Simulation summary

S at a (11-23)[1-100] STGB in hcp Ru (boundary loaded with 1.21 solute atoms per nm²) was studied in r2SCAN (remark: this method missed its lab check), where its min. E_seg, E(most stable segregation site) − E(most stable site in bulk Ru) equals -2.15 eV.